r²SCAN-L gives Ag₃Ti [P6₃/mmc] (+1% biaxial strain in the (0001) plane) a net magnetic moment μ of 0.4 μ_B/atom.
sX-LDA predicts that Ba₄CuO₆Zn [C2/m] has a net magnetic moment μ of 0.1 μ_B/atom.
r²SCAN+SOC gives AlIr₂MnY [I4̄m2] (remark: not the ground state) a net magnetic moment μ of 0.8 μ_B/atom.
GGA-PBEsol predicts that Pt2Pd2Co3Ni [C2/m] has a net magnetic moment μ of 1.0 μ_B/atom.